Simulation summary

rutile SnO2 [P42/mnm], Sb on Sn's site, with the pure elements as reservoirs | rev-vdW-DF2 with HSE06 band edges (remark: not checked against measurements) | formation energy (EF = Eg/2) -0.20 eV | defect charge state q (EF at midgap) 1 e
GaP (gallium phosphide), Sn_{P} defect, with the pure elements as reservoirs | rev-vdW-DF2 with HSE06 band edges (remark: not checked against measurements) | formation energy (EF = Eg/2) 2.11 eV | defect charge state q (EF at midgap) -1 e